Simulation summary

* intermediate of the gas-phase ligand exchange Ir(acac)(CO)2 + SiH3N(CH3)2 → Ir(N(CH3)2)(CO)2 + SiH3OC(CH3)(CHC(CH3)(O)), singlet, with both the old and the new bonds; acac: acetylacetonate: PBE0-D3(BJ)//ωB97X-D3(BJ) (remark: not checked against measurements) H(298 K) − ΣH(free reactants, 298 K) 9.2 kJ/mol
* the aqueous cleavage of the Ge-Ge bond of GeH(GeH3)2-GeH3 (a cluster model of germanium) by F⁻, 3 further explicit waters, etchant at 1 mol/L, direct path with no adduct: ωB97M-V/SMD//B3LYP-D4 (remark: this method missed its lab check; ωB97M-V's barriers for Ge and SiGe are far above those from measured etch rates) gas-phase ΔEel part of the activation Gibbs energy at 25 °C 43.1 kJ/mol, continuum solvation correction ΔΔG_solv to the free-energy barrier at 25 °C 73.8 kJ/mol, ZPE part of the Gibbs barrier (25 °C) -10.4 kJ/mol, thermal enthalpy contribution to the Gibbs free energy of activation at 25 °C 1.1 kJ/mol, ΔG‡ − ΔH‡ at 25 °C (entropic term, −TΔS‡) 52.1 kJ/mol